Simulation summary

YHfAu2Ge2 (P-3m1) by HSE06 => calculated band gap 0.00 eV
Hf2ZrTi3Al6 (C2/m) by HSE06 => calculated band gap 0.00 eV
Cu2GaTlS4 (I-42m) by LDA => calculated band gap 0.00 eV
B2 CaO by HSEsol => calculated band gap 4.40 eV; vs lab value: CaO (Fm-3m): band gap 7.0 eV
Mg2LiInSe4 (Cm) by r²SCAN => calculated band gap 1.77 eV
Fe7Pt (Im-3m) by PBEsol+DMFT => calculated band gap 0.00 eV
post-perovskite CaSnO3 by DD-PBE0 => calculated band gap 5.18 eV; vs lab value: CaSnO3 (orthorhombic perovskite): band gap 4.4 eV
LiAg (R-3m) by HSE06 => calculated band gap 0.00 eV
Mg2SeTe (I-42d), at 1.5 gigapascals by HSE06 => calculated band gap 3.37 eV
NiPt2Zn (P4/mmm), keeping the NiCu2Zn lattice by LAK => calculated band gap 0.00 eV
K3Sc2AlSb3H3 (R3) by HSE06 => calculated band gap 2.21 eV
Ga7P4N3 (R3m) by HSE06 => calculated band gap 0.00 eV